Calculated properties

With GFN1-xTB (tight binding), we obtain for Zr₃HfS₈ in P1, No. 1 (-0.8% [100] uniaxial strain) a mean atomic volume of 21.1 Å³/atom.
With PET-OMat-S (machine-learned potential), we obtain for AlMo₄C₃ in P6₃/mmc, No. 194 a lowest zone-center optical phonon frequency (negative if imaginary) of 46.37 cm-1.
With GGA-PBEsol, we obtain for ZrHfO₄ in I4₁/a, No. 88 (under uniaxial strain of +2.4% in the [001] direction, other dimensions fixed) a ⟨dNN⟩ of 2.051 Å, a min. Zr–1NN distance of 2.073 Å and a longest Zr–X distance (X = first-shell neighbor) of 2.073 Å.
With MACE-MPA-0 (machine-learned potential), we obtain for GaTlSeTe in P4mm, No. 99 (remark: without LO-TO splitting) a highest-frequency Γ mode without LO–TO splitting of 97 cm-1.
With PW91, we obtain for Ge₂N₂O in Cmc2₁, No. 36 (+1% (001) biaxial strain) a calculated band gap Eg of 2.31 eV.
With SevenNet-0 (machine-learned potential), we obtain for MgGe₂SnO₅ in P3m1, No. 156 (remark: doubtful: it includes the strain energy of another functional's geometry) a formation energy per atom of -1.40 eV/atom.
Calculations on ZnMgO₂ in I-42d, No. 122 (+0.5% (100) biaxial strain) with GGA-PBEsol yield a total (electronic + ionic) dielectric constant of 7.4.
Calculations on TiLa₄CAs₄ in P-6m2, No. 187 (at p = 6 GPa) with GGA-PBEsol yield a mean atomic volume of 28.3 Å³/atom.
With HSE06@PBE, we obtain for GeSnO₃ in Pm-3m, No. 221 a calculated band gap Eg of 3.26 eV.
Calculations on MgPbSe₂ in P-6m2, No. 187 with r2SCAN+rVV10 (remark: doubtful) yield an average DOS within approximately ±0.2 eV of the Fermi level of 0.114 states/eV per atom.
With GGA-PBE, we obtain for Hg₃PbSeTe₃ in P4/mmm, No. 123 (remark: doubtful) an average DOS within approximately ±0.2 eV of the Fermi level of 0.458 states/eV per atom.
With GGA-PBE, we obtain for a 2D form of TaSe₂ (at the lattice parameters of VSe₂) a WF of 4.70 eV.
Calculations on FePS₃ in C2/m, No. 12 with r2SCAN+rVV10 yield a net spin moment of 0.80 μB/atom.
With GGA-PBE, we obtain for Al₄NbMo in P2, No. 3 (at p = 2.5 GPa) a longest Mo–X distance (X = first-shell neighbor) of 3.116 Å and a volume strain εV of -1.847 %.
With r²SCAN, we obtain for L10 FeNi in P4/mmm, No. 123 (+3% (100) biaxial strain) a calculated band gap Eg of 0.00 eV.
Calculations on CuPt in P4/mmm, No. 123 (at p = 12 GPa) with WC yield an average DOS within approximately ±0.2 eV of the Fermi level of 0.883 states/eV per atom and an average vF of 4.035 10⁵ m/s.